DFT results

Crystal	System	Theory	Remark	Initial-state O 1s binding energy relative to the average for oxygen in the defect-free film [eV]	Initial-state chemical shift of the O 1s XPS binding energy from the same atom's defect-free value [eV]
reduced-density amorphous InGaZnO$_4$ (ρ = 5.24 g cm⁻³)	O atom (bonded to 1 In and 2 Ga; 2.76 Å from the defect) at an O vacancy holding one H (charge -1; as H on metal; the missing O was bonded to 1 In, 1 Ga and 1 Zn; nearest metals Ga at 1.7 Å, Zn at 1.9 Å, Zn at 2.9 Å, In at 3.2 Å and In at 3.6 Å)	DFT (r2SCAN)	not checked against measurements; a learned potential made the glass; it may ionize in a larger cell; metals trap two of the electrons, and in HSE06 such forms are almost never as stable as charge +1; without the cell's charged background, about 0.2 eV higher per unit of positive charge; with the core hole its sign may differ	-0.25	-0.33